Relaxed structures from a DFT study of N on O's site next to Si on Y's site in Y2O3 (Ia-3)

They can include metastable forms, forms that only their symmetry keeps from distorting, and reference structures, such as a clean host or a free molecule. Many lattices were held, and may come from another functional. Learned potentials proposed many of the starting structures, and made any amorphous part.

A supercell with the defect (1 N, 47 O, 1 Si and 31 Y atoms, charge +1, net moment 1 μB), relaxed in r2SCAN:
80
Lattice="0 10.6089 0 0 0 -10.6089 -10.6089 0 0" pbc="T T T"
Y -2.636 2.308 -10.607
Y -5.297 5.322 -10.606
Y -8.018 8.272 -10.603
O -6.832 1.381 -9.57
O -3.81 3.924 -9.561
O -1.514 9.239 -9.567
O -9.103 6.659 -9.531
O -9.545 3.768 -9.268
O -6.345 9.122 -9.285
O -1.035 1.478 -9.236
O -4.251 6.801 -9.233
O -3.952 1.028 -9.127
O -6.685 4.25 -9.137
O -1.368 6.353 -9.123
O -9.234 9.593 -9.093
Y -5.303 2.656 -8.291
Y -10.6 7.966 -8.293
Y -7.62 0.001 -7.959
Y -2.294 0 -7.952
Y -8.29 5.3 -7.954
Y -2.98 5.304 -7.959
Y -10.602 2.649 -7.622
Y -5.298 7.953 -7.634
O -9.23 1.031 -6.797
O -1.368 4.259 -6.789
O -6.688 6.363 -6.771
O -3.932 9.562 -6.799
O -4.253 3.804 -6.686
O -1.009 9.136 -6.66
O -6.338 1.488 -6.644
O -9.54 6.845 -6.641
O -9.109 3.941 -6.364
O -3.806 6.68 -6.351
O -6.818 9.226 -6.358
O -1.486 1.368 -6.313
Y -8.001 2.323 -5.312
Y -2.662 2.992 -5.299
Y -5.294 5.285 -5.311
Y 0 5.328 -5.295
Y -7.903 7.63 -5.276
Y -2.618 8.292 -5.303
Y -5.3 10.568 -5.328
Y -10.599 0.081 -5.248
O -3.881 1.366 -4.253
O -1.485 6.688 -4.252
O -6.802 3.883 -4.243
O -9.685 1.694 -4.069
O -1.08 3.838 -3.918
O -6.333 6.768 -3.937
O -4.242 9.104 -3.931
O -3.958 4.229 -3.796
O -9.214 6.429 -3.795
O -8.74 9.535 -3.764
O -1.324 9.57 -3.791
O -6.845 0.85 -3.701
Y -5.326 2.651 -2.977
Y -10.594 7.974 -2.9
Y -7.617 5.303 -2.655
Y -2.328 5.307 -2.652
Si -7.894 10.567 -2.726
Y -3.002 10.606 -2.654
Y -0.025 2.655 -2.379
Y -5.316 7.941 -2.337
O -6.886 9.667 -1.712
N -8.711 1.035 -1.571
O -1.355 1.042 -1.5
O -9.227 4.194 -1.513
O -3.956 6.37 -1.51
O -4.261 1.496 -1.384
O -6.328 3.845 -1.378
O -1.094 6.752 -1.394
O -6.806 6.715 -1.065
O -9.785 8.827 -1.109
O -3.892 9.241 -1.057
O -1.498 3.92 -1.048
Y -5.322 0.04 0.001
Y -7.909 2.988 -0.045
Y -0.004 5.293 -0.006
Y -2.659 7.618 -0.008
Y -0.011 10.523 -0.049

A supercell with the defect (1 N, 47 O, 1 Si and 31 Y atoms, charge +1, net moment 1 μB), relaxed in HSE06:
80
Lattice="0 10.6089 0 0 0 -10.6089 -10.6089 0 0" pbc="T T T"
Y -5.318 0.043 -10.602
Y -5.294 5.323 -10.607
Y -8.024 8.271 -10.601
O -6.828 1.383 -9.567
O -3.812 3.925 -9.56
O -1.516 9.237 -9.565
O -9.105 6.658 -9.528
O -9.542 3.771 -9.265
O -6.348 9.129 -9.283
O -1.037 1.475 -9.237
O -4.25 6.8 -9.233
O -3.95 1.033 -9.13
O -6.684 4.251 -9.139
O -1.369 6.354 -9.125
O -9.235 9.589 -9.094
Y -5.302 2.656 -8.291
Y -10.602 7.965 -8.293
Y -7.621 0.001 -7.96
Y -2.293 0.001 -7.953
Y -8.293 5.3 -7.954
Y -2.983 5.304 -7.959
Y -10.602 2.65 -7.622
Y -5.296 7.954 -7.632
O -9.232 1.033 -6.796
O -1.369 4.258 -6.788
O -6.687 6.362 -6.769
O -3.934 9.562 -6.797
O -4.251 3.806 -6.685
O -1.016 9.141 -6.663
O -6.344 1.484 -6.646
O -9.539 6.844 -6.643
O -9.111 3.942 -6.366
O -3.809 6.681 -6.354
O -6.815 9.223 -6.36
O -1.487 1.372 -6.319
Y -8.009 2.322 -5.31
Y -2.661 2.998 -5.3
Y -5.292 5.284 -5.311
Y -0.001 5.331 -5.297
Y -7.896 7.619 -5.281
Y -2.616 8.295 -5.303
Y -5.302 10.567 -5.33
Y 0.001 0.095 -5.248
O -3.886 1.367 -4.252
O -1.481 6.69 -4.252
O -6.797 3.879 -4.241
O -9.696 1.701 -4.076
O -1.082 3.847 -3.919
O -6.333 6.762 -3.937
O -4.241 9.105 -3.931
O -3.954 4.23 -3.798
O -9.212 6.43 -3.799
O -8.745 9.535 -3.757
O -1.326 9.567 -3.792
O -6.85 0.845 -3.7
Y -5.321 2.655 -2.978
Y -10.594 7.971 -2.897
Y -7.613 5.302 -2.655
Y -2.322 5.309 -2.653
Si -7.893 10.561 -2.727
Y -3.008 10.606 -2.654
Y -0.027 2.66 -2.384
Y -5.313 7.938 -2.336
O -6.888 9.661 -1.714
N -8.71 1.03 -1.567
O -1.353 1.044 -1.501
O -9.224 4.191 -1.51
O -3.953 6.371 -1.508
O -4.258 1.494 -1.383
O -6.329 3.849 -1.378
O -1.095 6.745 -1.394
O -6.802 6.715 -1.066
O -9.793 8.816 -1.1
O -3.897 9.24 -1.059
O -1.493 3.919 -1.05
Y -2.633 2.308 0.001
Y -7.902 2.998 -0.04
Y -0.004 5.291 -0.005
Y -2.658 7.612 -0.008
Y -0.02 10.51 -0.049

A supercell with the defect (1 N, 47 O, 1 Si and 31 Y atoms, charge +1, net moment 1 μB), relaxed in PBEsol:
80
Lattice="0 10.6089 0 0 0 -10.6089 -10.6089 0 0" pbc="T T T"
Y -5.321 0.043 -10.607
Y -2.635 2.303 -10.607
Y -5.298 5.322 -10.607
Y -8.021 8.277 -10.602
O -6.823 1.385 -9.564
O -3.819 3.923 -9.559
O -1.506 9.236 -9.564
O -9.111 6.663 -9.528
O -9.543 3.778 -9.262
O -6.347 9.132 -9.282
O -1.04 1.473 -9.231
O -4.25 6.795 -9.233
O -3.95 1.031 -9.134
O -6.688 4.248 -9.144
O -1.372 6.356 -9.129
O -9.233 9.59 -9.095
Y -5.304 2.657 -8.297
Y -10.601 7.965 -8.298
Y -7.614 0 -7.959
Y -2.288 0 -7.953
Y -8.298 5.298 -7.956
Y -2.988 5.303 -7.959
Y -10.602 2.651 -7.617
Y -5.296 7.954 -7.628
O -9.229 1.035 -6.788
O -1.372 4.256 -6.782
O -6.69 6.363 -6.766
O -3.929 9.56 -6.792
O -4.251 3.809 -6.686
O -1.014 9.144 -6.663
O -6.341 1.482 -6.647
O -9.539 6.834 -6.647
O -9.116 3.936 -6.364
O -3.813 6.682 -6.355
O -6.807 9.222 -6.364
O -1.476 1.371 -6.313
Y -10.606 0.082 -5.253
Y -7.995 2.321 -5.314
Y -2.66 2.999 -5.298
Y -5.292 5.286 -5.31
Y 0.001 5.329 -5.296
Y -7.898 7.619 -5.283
Y -2.618 8.297 -5.301
Y -5.3 10.567 -5.327
O -3.883 1.367 -4.251
O -6.792 3.884 -4.242
O -1.479 6.687 -4.249
O -9.67 1.683 -4.051
O -1.075 3.836 -3.916
O -6.335 6.764 -3.936
O -4.238 9.109 -3.929
O -3.95 4.227 -3.802
O -9.211 6.431 -3.804
O -8.758 9.526 -3.773
O -1.328 9.565 -3.799
O -6.843 0.856 -3.71
Y -5.322 2.652 -2.981
Y -10.592 7.973 -2.907
Y -7.611 5.304 -2.655
Y -2.318 5.306 -2.65
Si -7.916 10.577 -2.723
Y -3.009 10.606 -2.653
Y -0.02 2.654 -2.364
Y -5.315 7.942 -2.333
O -6.889 9.664 -1.705
N -8.743 1.053 -1.576
O -1.361 1.045 -1.492
O -9.224 4.198 -1.503
O -3.952 6.372 -1.505
O -4.257 1.491 -1.385
O -6.332 3.85 -1.381
O -1.095 6.752 -1.394
O -6.798 6.717 -1.067
O -9.784 8.827 -1.111
O -3.896 9.24 -1.06
O -1.49 3.92 -1.046
Y -7.908 2.992 -0.047
Y -0.004 5.294 -0.004
Y -2.659 7.612 -0.008
Y -0.011 10.52 -0.05

A supercell with the defect (1 N, 47 O, 1 Si and 31 Y atoms, charge +1, net moment 1 μB), relaxed in RPBE:
80
Lattice="0 10.6089 0 0 0 -10.6089 -10.6089 0 0" pbc="T T T"
Y -2.636 2.308 -10.606
Y -5.3 5.32 -10.606
Y -8.015 8.273 -10.601
O -6.841 1.376 -9.574
O -3.807 3.926 -9.567
O -1.517 9.245 -9.574
O -9.097 6.657 -9.533
O -9.55 3.757 -9.272
O -6.338 9.116 -9.287
O -1.029 1.487 -9.238
O -4.256 6.807 -9.237
O -3.954 1.023 -9.12
O -6.686 4.252 -9.132
O -1.366 6.351 -9.115
O -9.235 9.6 -9.086
Y -5.305 2.657 -8.292
Y -10.599 7.968 -8.294
Y -7.619 0.001 -7.959
Y -2.291 0.001 -7.954
Y -8.289 5.298 -7.955
Y -2.981 5.303 -7.96
Y -10.6 2.648 -7.622
Y -5.298 7.954 -7.634
O -9.23 1.025 -6.798
O -1.365 4.262 -6.796
O -6.688 6.36 -6.778
O -3.933 9.567 -6.806
O -4.257 3.797 -6.683
O -1.003 9.13 -6.657
O -6.332 1.497 -6.641
O -9.546 6.855 -6.637
O -9.103 3.943 -6.358
O -6.823 9.231 -6.354
O -1.485 1.362 -6.304
O -3.801 6.678 -6.348
Y -7.993 2.325 -5.313
Y -2.66 2.991 -5.299
Y -5.294 5.287 -5.311
Y 0 5.33 -5.297
Y -7.906 7.634 -5.276
Y -2.617 8.291 -5.303
Y -5.297 10.568 -5.328
Y -10.596 0.073 -5.248
O -3.869 1.363 -4.258
O -1.492 6.682 -4.256
O -6.804 3.89 -4.248
O -9.671 1.686 -4.053
O -1.071 3.827 -3.921
O -6.33 6.778 -3.941
O -4.245 9.096 -3.934
O -3.957 4.233 -3.79
O -9.217 6.426 -3.79
O -8.747 9.53 -3.778
O -1.321 9.571 -3.785
O -6.836 0.86 -3.697
Y -5.324 2.65 -2.978
Y -10.593 7.974 -2.901
Y -7.618 5.303 -2.656
Y -2.326 5.305 -2.651
Si -7.91 10.578 -2.72
Y -3 10.605 -2.654
Y -0.022 2.653 -2.371
Y -5.316 7.942 -2.336
O -6.883 9.666 -1.707
N -8.731 1.047 -1.561
O -1.354 1.039 -1.506
O -9.23 4.201 -1.518
O -3.958 6.365 -1.518
O -4.263 1.502 -1.381
O -6.327 3.834 -1.376
O -1.092 6.759 -1.392
O -6.812 6.71 -1.061
O -9.783 8.826 -1.109
O -3.884 9.243 -1.054
O -1.502 3.924 -1.04
Y -7.916 2.978 -0.052
Y 0.001 10.533 -0.055
Y -5.321 0.04 0.001
Y -0.004 5.293 -0.004
Y -2.658 7.62 -0.008
